DFT results

- K$_3$La$_3$Te$_2$S$_4$ in No. 164: HSE06 calculated smallest direct gap 2.36 eV